Calculations on the recoil ejection of HfF from the surface of fluorinated m-HfO₂ (001) slab, 7.6 bridging F/nm², then 5.7/nm² O each exchanged for 2 F (HfF given 7.658 eV along the outward surface normal as one unit, bound to the surface by 2 Hf-O and 5 Hf-F bonds, Hf 1.61 Å beneath the top atom, 1.06 nm² cell, T = 0 K, one MD run) with r²SCAN molecular dynamics (remark: may be off, as the trajectory didn't conserve energy well) yield an outgoing polar angle θ_out of HfF₄ at the point of escape of 13 °, a translational kinetic energy of HfF₄ parallel to the surface at the moment of escape of 0.04 eV, a kinetic part of the HfF₄ rovibrational energy at escape of 0.90 eV, an E_kin of the slab at the instant the ejected HfF₄ clears the surface of 1.48 eV and a max atomic displacement (slab atoms, at the time of HfF₄ escape) of 1.75 Å.